Computed values

corundum (Al₂O₃), defect pair of the oxygen self-interstitial and the oxygen self-interstitial, charge +1, spin 1/2, about C1 symmetry, nucleus: Al with 6 O at 1.77 to 2.16 Å, 2.85 Å from the atom with the most spin
functional: DD-PBE0 on HSE06 geometries
²⁷Al quadrupolar coupling constant: -10.6 MHz
net spin within the atom's Voronoi cell: 0.002 electrons

wurtzite AlN, nitrogen–aluminum divacancy, charge +3, spin 3/2, about Cs symmetry, nucleus: Al with 4 N at 1.87 to 1.89 Å, 1.89 Å from the atom with the most spin, mean of 2 alike, the higher in isotropic coupling's size of 2 such
functional: HSE06
remark: a state with opposed spins is lower; the ground state is unsure
²⁷Al quadrupolar coupling constant: 4.16 MHz
asymmetry parameter of the electric-field-gradient (EFG) tensor: 0.32
net spin within the atom's Voronoi cell: -0.001 electrons
net s-electron spin within the atom's projector augmented-wave sphere: -0.003 electrons
atomic p spin population ρ_p (PAW sphere): -0.006 electrons
d contribution to the site's PAW-sphere spin magnetisation: 0.004 electrons

ZrHfO₄ (Pc, #7), aluminum atom occupying a hafnium lattice site, polar orthorhombic phase, Hf and Zr in alternate (001) planes, charge 0, spin 1/2, about C1 symmetry, nucleus: Al with 6 O at 1.90 to 2.00 Å, part of the defect, 1.97 Å from the atom with the most spin
functional: r2SCAN on HSE06 geometries
remark: a lower, rearranged state exists
²⁷Al quadrupolar coupling constant: 3.03 MHz
net spin within the atom's Voronoi cell: -0.009 electrons